Calculations on Fr2CuInCl6 (space group Fm-3m) with HSE06 yield a calculated energy gap of 1.23 eV. Calculations on Pd12Pt3Al (space group P4/mmm) with r²SCAN yield a calculated energy gap of 0.00 eV. Calculations on MgSb2S4 (space group C2/m) with GW (G₀W₀@r2SCAN) yield a calculated energy gap of 2.21 eV. Calculations on Cs5RbAu6 (space group Immm) with r²SCAN yield a calculated energy gap of 1.18 eV. Calculations on Co(PF6)2 (space group P-1) with HSE06 yield a calculated energy gap of 5.34 eV. Calculations on KF·4H2O (space group P21/c) with HSE06 yield a calculated energy gap of 7.26 eV. Calculations on Cs3NaTi2Cl9 (space group C2/m) with HSE06 yield a calculated energy gap of 0.00 eV. Calculations on CuTaF6 (space group R-3) with HSE06 yield a calculated energy gap of 2.79 eV.